{"compound": "quartz (silica)", "space_group": "No. 154", "system": "Zr atom occupying a Si lattice site adjacent to Cu at an interstitial site, charge 0, spin 1/2, about C1 symmetry", "method": "PBEsol on HSE06 geometries", "remark": "this charge is never the stable one", "total spin-up minus spin-down population of the Cu atoms [electrons]": 0.42, "total spin-up minus spin-down population of the O atoms [electrons]": 0.39, "total spin-up minus spin-down population of the Si atoms [electrons]": 0.02, "total spin-up minus spin-down population of the Zr atoms [electrons]": 0.18}
{"compound": "magnesium oxide", "system": "Cu atom occupying a Mg lattice site, charge +1, spin 1, about Oh symmetry", "method": "PBEsol on HSE06 geometries", "total spin-up minus spin-down population of the Cu atoms [electrons]": 0.89, "total spin-up minus spin-down population of the Mg atoms [electrons]": 0.03, "total spin-up minus spin-down population of the O atoms [electrons]": 1.09}